DFT results

compound  symmetry  system  functional  result
Zr$_{2}$RuZn$_{3}$  R$\bar{3}$m  neutral Zn vacancy, 24-atom supercell, referenced to the pure elements  PET-MAD-S 1.6 (machine-learned potential)  E$_{form}$ 2.19 eV
ZrSnS$_{2}$Se$_{2}$  C2/m  -  rVV10  enthalpy of formation -0.91 eV atom⁻¹
HfMoO4  I41/amd  Cr substituting for Mo, 1 in 4  r²SCAN+rVV10  net spin magnetic moment per cell 8 Bohr magnetons; maximum atom-resolved spin moment 2.266 Bohr magnetons
(110) TaW$_{2}$Mo surface  F$\bar{4}$3m  film 11.2 angstroms in thickness  PET-OMat-S (machine-learned potential)  surface energy γ 2.98 J m-2